Compound & Symmetry & Case & Theory & Remark & Result \\
\hline
reaction NbF$_3$Cl$_2$(g) → NbF$_2$Cl$_2$(g) + F(g) & - & - & CCSD(T)//ωB97X-D3(BJ) & not checked against measurements & BDE(0 K) 4.90 eV \\
clean h-La$_2$O$_3$(0001) surface & - & ordered monolayer of the thiol C6H6S (R-SH → RS* + H*, R = phenyl, H* on a surface anion), grafting density 4.99 molecules/nm², 2 per simulation cell & optB88-vdW on rev-vdW-DF2 geometries & not checked against measurements; includes a rearrangement of the surface & average reaction energy per adsorbate (uncoated surface and gas as reference, negative = favourable) -1.46 eV \\
α-PbO2-type TiO2 with 4 P for Ti and 1 Ti vacancy in 16 formula units & - & most stable arrangement identified, P1 cell fully relaxed at 0 GPa & r2SCAN+rVV10 & not checked against measurements; the α-PbO2-type cell is partly reconstructed; the α-PbO2-type cell's phonons weren't tested & min. lattice const. 4.557 Å; second-longest unit-cell edge 4.874 Å; max(a, b, c) 5.681 Å; V$_f$.u. 31.53 Å^3; maximum ionic displacement relative to the ideal sites 1.07 Å \\
cubic Y$_2$O$_3$ & - & V$_{O}$–V$_{Y}$, charge -2, spin 1/2, on the Y site with 6 O at a mean 2.28 Å, about C1 symmetry, nucleus: O with 4 Y at 2.25 to 2.35 Å, 2.35 Å from the atom with the most spin & r2SCAN on HSE06 geometries & in a test radical the isotropic part was over 25% off the all-electron value & isotropic part of the ¹⁷O hyperfine tensor -12.8 MHz; axial component of the ¹⁷O hyperfine tensor, (A∥ − A$_{iso}$)/2 -2.88 MHz \\
BN & F-43m & Pd$_{i}$ & DD-RSH-CAM & - & nearest-neighbor Pd-N distance (charge state +3) 1.89 Å; nearest-neighbor Pd-B distance (charge state +2) 1.89 Å; nearest-neighbor Pd-B distance (charge state 0) 1.87 Å; nearest-neighbor Pd-B distance (charge state -2) 1.74 Å \\
single Au adatom at a close-packed step on vicinal W(110) & - & - & RPBE & the same calculation in r2SCAN+rVV10 missed its lab check on barriers; the search for paths was incomplete; a saddle lies slightly off the traced path & activation energy for adatom hopping on the upper terrace 0.188 eV; step-edge diffusion barrier (hopping along the step's foot) 0.200 eV; activation energy for hopping down over the step edge, starting at the upper edge 0.179 eV; E$_{ES}$ (hopping), descent saddle relative to terrace saddle -0.054 eV \\
reaction Rh(EtCp)(CO)2* → Rh(EtCp)(CO)* + CO* on Rh(111) precovered with 7.6 CO per nm² & - & slab area 1.57 × 10⁻¹⁴ cm² per cell & optB88-vdW//rev-vdW-DF2 & the same calculation in rev-vdW-DF2 missed its lab check on clean surfaces' barriers; any barrier to entering the layer is left out & transition-state energy referenced to the vapor-phase reactant -3.00 eV \\
breakdown of Ir(CH$_2$CHCH$_2$)$_3$ already adsorbed on iridium (100) into Ir(CH$_2$CHCH$_2$)$_2$* and CH$_2$CHCH$_2$* & - & - & rev-vdW-DF2 & this method missed its lab check & activation energy from the adsorbed reactant 0.59 eV; transition-state energy referenced to the vapor-phase reactant -1.20 eV \\